Calculated properties

* monoclinic SnHgPb2TeSe3 [#6], at p = 3 GPa: mBEEF D(E) averaged from about 0.2 eV below to about 0.2 eV above EF 0.160 states/eV per atom
* orthorhombic Pt4Rh3 [#71], at p = 8 GPa: PBEsol D(E) averaged from about 0.2 eV below to about 0.2 eV above EF 1.675 states/eV per atom
* hexagonal zirconium(II) oxide [#189], +1.5% (0001) biaxial strain: MGGAC D(E) averaged from about 0.2 eV below to about 0.2 eV above EF 0.033 states/eV per atom
* tetragonal CrTa2 [#139]: AM05 D(E) averaged from about 0.2 eV below to about 0.2 eV above EF 1.160 states/eV per atom, average band velocity magnitude at EF 3.805 10⁵ m/s
* cubic InCuAgY [#216]: r2SCAN D(E) averaged from about 0.2 eV below to about 0.2 eV above EF 0.328 states/eV per atom, average band velocity magnitude at EF 7.418 10⁵ m/s, modulus of rigidity (Hill average) 30.13 GPa, polycrystalline Young's modulus (Hill) 81.30 GPa, c11 117.8 GPa, c12 75.84 GPa
* orthorhombic AlYC [#63]: r²SCAN+SOC D(E) averaged from about 0.2 eV below to about 0.2 eV above EF 0.125 states/eV per atom
* Ca2Pd3AgGa4 [P-4m2], -0.5% biaxial strain in the (001) plane: PBEsol D(E) averaged from about 0.2 eV below to about 0.2 eV above EF 0.484 states/eV per atom, average in-plane normal stress (+ tensile, − compressive) -0.352 GPa
* tetragonal GaNi2Ti [#123]: PBEsol D(E) averaged from about 0.2 eV below to about 0.2 eV above EF 0.801 states/eV per atom, average band velocity magnitude at EF 2.649 10⁵ m/s, modulus of rigidity (Hill average) 54.39 GPa, polycrystalline Young's modulus (Hill) 147.5 GPa, c11 206.5 GPa, c12 161.1 GPa
* trigonal ZnHg2Sb2 [#156], +1% (0001) biaxial strain: HSE06 D(E) averaged from about 0.2 eV below to about 0.2 eV above EF 0.316 states/eV per atom
* tetragonal Cu6CoPt [#123], (001) plane strained biaxially by +2.4%, remaining dimensions unchanged: LDA D(E) averaged from about 0.2 eV below to about 0.2 eV above EF 0.821 states/eV per atom, spin polarisation of the electronic states near the Fermi level -60.97 %, maximum local spin moment 1.431 μ_B
* Ta2Cd [I4/mmm]: AM05 D(E) averaged from about 0.2 eV below to about 0.2 eV above EF 1.106 states/eV per atom, average band velocity magnitude at EF 3.162 10⁵ m/s
* trigonal MoSnPtTe6 [#156]: HSE06 D(E) averaged from about 0.2 eV below to about 0.2 eV above EF 0.181 states/eV per atom
* rhombohedral W3Ta2 [#166], [0001] axis strained uniaxially by -3%: PBEsol D(E) averaged from about 0.2 eV below to about 0.2 eV above EF 0.507 states/eV per atom, strain energy per atom 15.78 meV per atom, uniaxial normal stress (compression negative) -10.29 GPa
* tetragonal Al4CoNi2 [#123]: r²SCAN+rVV10 D(E) averaged from about 0.2 eV below to about 0.2 eV above EF 0.307 states/eV per atom, spin polarisation of the electronic states near the Fermi level 6.87 %, maximum local spin moment 1.223 μ_B
* InB2P2Sb [P3m1], on the lattice of GaB2P2Sb: MS2 D(E) averaged from about 0.2 eV below to about 0.2 eV above EF 0.108 states/eV per atom
* rhombohedral Cd3In4 [#166], at p = 1.5 GPa: mTASK D(E) averaged from about 0.2 eV below to about 0.2 eV above EF 0.359 states/eV per atom
* 3R-tantalum disulphide [#160], [1-100] axis strained uniaxially by +0.5%: vdW-DF-C09 D(E) averaged from about 0.2 eV below to about 0.2 eV above EF 0.788 states/eV per atom, average band velocity magnitude at EF 2.591 10⁵ m/s
* monoclinic Al5Cu2NiIr2 [#8]: HSE12s D(E) averaged from about 0.2 eV below to about 0.2 eV above EF 0.325 states/eV per atom
* Pt2NiGa [P4/mmm]: r²SCAN+SOC D(E) averaged from about 0.2 eV below to about 0.2 eV above EF 0.513 states/eV per atom, maximum local spin moment 0.648 μ_B, largest absolute orbital contribution to an atom's magnetic moment 0.022 μ_B
* trigonal ZnHg2Te3 [#164]: HSE06 D(E) averaged from about 0.2 eV below to about 0.2 eV above EF 0.446 states/eV per atom
* rhombohedral GaAlSe2Te [#160], at p = 8 GPa: LDA D(E) averaged from about 0.2 eV below to about 0.2 eV above EF 0.231 states/eV per atom
* Ag5Cu3 [I4mm], -1% uniaxial strain along [100]: MS0 D(E) averaged from about 0.2 eV below to about 0.2 eV above EF 0.252 states/eV per atom
* hexagonal Al3MnNi2Y3 [#189]: WC D(E) averaged from about 0.2 eV below to about 0.2 eV above EF 0.761 states/eV per atom, spin polarisation of the electronic states near the Fermi level 9.99 %, maximum local spin moment 2.381 μ_B
* orthorhombic AgTeS2 [#31], (010) plane strained biaxially by +2%, remaining dimensions unchanged: SCAN+rVV10 (remark: doubtful: the average over energy may be far from the value at the Fermi level itself, and can even change the other way) D(E) averaged from about 0.2 eV below to about 0.2 eV above EF 0.173 states/eV per atom